DFT results

[PBEsol] trigonal Pb₃S₂Se (space group P3̄m1), neutral interstitial O atom (Oᵢ), 36-atom cell, chemical potentials of the pure elements: formation energy = -0.4 eV
[LDA] rhombohedral Rb₂Sn₂O₃ (space group R3̄m), neutral Sn-site vacancy (VSn), 28-atom cell, chemical potentials of the pure elements (remark: doubtful: it includes the strain energy of another functional's geometry): formation energy = 3.9 eV
[LDA] 6H-ZnS (space group P63mc), neutral Zn interstitial, 36-atom cell, S-rich: formation energy = 4.9 eV
[PBEsol] CdZnAl4O8 (space group Cm), neutral O vacancy (site 8 of 8), 28-atom cell, from the pure elements: formation energy = 2.6 eV
[PBE] WSe2 (space group P63/mmc), neutral Se vacancy, under -3% of biaxial strain in the (0001) plane, 24-atom cell, Se-rich (remark: doubtful: it includes the strain energy of another functional's geometry): formation energy = 2.1 eV
[PBEsol] orthorhombic TiCuAl₄ (space group Cmmm), neutral antisite Al on the Cu sublattice (AlCu), 24-atom cell, chemical potentials of the pure elements: formation energy = 0.8 eV
[PET-MAD-S 1.6 (machine-learned potential)] Cd2Zn3S5 (space group Cm), neutral S vacancy (site 2 of 5), 30-atom cell, from the pure elements: formation energy = 3.7 eV
[PBE] Mg3CdZn2O6 (space group P3m1), neutral O vacancy (next to 1 Mg and 3 Zn), 36-atom cell, from the pure elements (remark: doubtful: it includes the strain energy of another functional's geometry): formation energy = 4.2 eV
[PBEsol] tetragonal BaZnAsF (space group P4/nmm), neutral Ba-site vacancy (VBa), 32-atom cell, chemical potentials of the pure elements (remark: doubtful): formation energy = 5.2 eV
[r²SCAN] cubic trichromium silicide (space group Pm3̄n), neutral antisite Cr on the Si sublattice (CrSi), 32-atom host supercell, Si-rich regime: formation energy = 2.8 eV
[PBE] trigonal In₂AlSb₃ (space group P3m1), neutral Al-site vacancy (VAl), 24-atom cell, chemical potentials of the pure elements (remark: doubtful: it includes the strain energy of another functional's geometry): formation energy = 1.6 eV
[SevenNet-l3i5 (machine-learned potential)] orthorhombic MgGaAlO₄ (space group Imma), neutral interstitial H atom (Hᵢ), 28-atom cell, chemical potentials of the pure elements: formation energy = 2.6 eV